DFT results

[r²SCAN+rVV10] TiGa3(112) grown on ZrSi2(010): work of separation W_sep = 3.15 J/m^2, shortest nearest-neighbour distance across the interface = 2.66 Å, work function of TiGa3 minus that of ZrSi2 = -0.19 eV